First-principles data

Ti2V4Co5Ir (space group Imm2, #44) was studied in PET-OMat-S (machine-learned potential), where its bulk modulus equals 181 GPa. a Sr2Cu3O5(100) slab (space group Cmmm, #65) (film 7.8 angstroms in thickness) was studied in r²SCAN, where its work function equals 4.28 eV. Within N12, a Li2RaSiS4(100) slab (space group I-42m, #121) (film 6.6 angstroms in thickness) is found to have an EA of 2.61 eV. Within HSE06, an ordered Ge0.25Si0.75(100) slab (space group Pmmn, #59) (H-terminated 9.7 Å slab) is found to have an ionization potential of 4.97 eV. Within BEEF-vdW, a (110)-oriented slab of MnPtCuAl (around 11 angstroms thick, outermost aluminum swapped out for indium) is found to have a calculated band gap Eg of 0.00 eV. a La2ZnVO6(11-20) slab (space group R-3, #148) (film 5.6 angstroms in thickness) was studied in HSE06, where its average nearest-neighbor distance equals 1.953 Å, its geometric slab thickness excluding atomic radii equals 5.151 Å and its minimum interatomic distance equals 1.691 Å. Within rVV10, a substitutional Sb impurity at the Te site (site 2 of 3) in Ti2Pt2Se5Te3 (space group P3m1, #156) (substitution level 1/9) is found to have a substitution energy E_sub of 0.06 eV. The (100) surface of Sc2NiIn2Sn4 (space group Cmmm) (8.5 Å film) was studied in r²SCAN, where its work function equals 4.26 eV.